L12 ScPd3 [Pm-3m]; DFT (PBE); density of states within about 0.2 eV of the Fermi energy 0.645 states/eV per atom; average Fermi velocity 3.674 10⁵ m/s; Drude ħω_p (rms average over x, y and z) 4.705 eV; product of resistivity and electron mean free path, averaged over directions 11.71 10⁻¹⁶ Ω m²
GaBP2 [P3m1], +1.6% biaxial strain in the (0001) plane, other dimensions held; PET-OMat-S (machine-learned potential) (remark: without LO-TO splitting); highest phonon wavenumber at q = 0 (without LO–TO splitting) 674 cm^-1
ZnSnO3 [Pnma, No. 62]; DFT (PBEsol); ΔHf -1.6 eV/atom
InAlO3 [R-3c, No. 167]; r2SCAN meta-GGA; calculated Eg 2.8 eV
Y2O3 [R-3c, No. 167]; DFT (PBEsol) (remark: doubtful: it includes the strain energy of another functional's geometry); ΔHf -3.6 eV/atom; vs measured: Y2O3 (Ia-3): formation enthalpy -1906 kJ/mol (298 K)
ordered Ru2As0.5P0.5 [P4mm, No. 99]; LAK; ΔHf -0.2 eV/atom
B20 FeSi, (111) in-plane biaxial strain of -0.5%; DFT (PBE); strain energy Es 0.862 meV per atom; mean in-plane stress (negative in compression) -2.467 GPa
wurtzite AlP [P6_3mc, No. 186], strained +3.38% in shear between [11-20] and [0001]; GW (G₀W₀@LDA); calculated min. direct gap 3.162 eV; vs measured: unstrained AlP (phase not stated): smallest direct gap 3.62 eV (77 K)
CrNiAs2Se6 [C2, No. 5]; rev-vdW-DF2; volume per atom 22 Å3/atom
In3P2As [P3m1, No. 156]; GFN1-xTB (tight binding); C44 17.97 GPa; polycrystalline Poisson's ratio ν (Hill average) 0.349; Vickers hardness (empirical model) 3.167 GPa; longitudinal sound speed in the polycrystalline material 4.280 km/s; polycrystalline transverse sound velocity 2.063 km/s; Debye temperature from elastic constants 230.1 K
WMoCu3Al3 [Pmm2, No. 25], -0.8% axial strain in the [100] direction; DFT (PBE); density of states within about 0.2 eV of the Fermi energy 0.523 states/eV per atom; strain energy Es 0.263 meV per atom; tension-positive uniaxial stress -0.683 GPa
PbSn4S5 [I4/mmm, No. 139], (001) in-plane biaxial strain of +1.5%; DFT (PBEsol); lattice parameter a 4.146 Å; lattice parameter c 28.80 Å; density ρ 5.649 g/cm3; ⟨dNN⟩ 2.844 Å; minimum first-shell distance around S 2.817 Å; maximum first-shell bond length around sulfur 2.945 Å; vs measured: unstrained PbSn4S5 (montesite): density 5.66 g/cm³ (natural, massive; species status uncertain)
MoSeTe [Pmmn, No. 59]; DFT-LDA (remark: doubtful); electron effective mass m* 0.76 m0
ordered LiTa0.5Nb0.5O3 [C2/m, No. 12], [100] axis strained by +2.4%, remaining dimensions unchanged; DFT (PBEsol); calculated min. direct gap 3.672 eV
Nb3AsP2 [Cm, No. 8], Cm ordering, 42% unlike pairs; DFT (PBE); ΔHf -0.9 eV/atom
ordered Sn0.5Ge0.25Si0.25O2 [Cmmm, No. 65]; SevenNet-l3i5+D3(BJ) (machine-learned potential); modulus of rigidity (Hill average) 113.6 GPa; E_Hill 289.8 GPa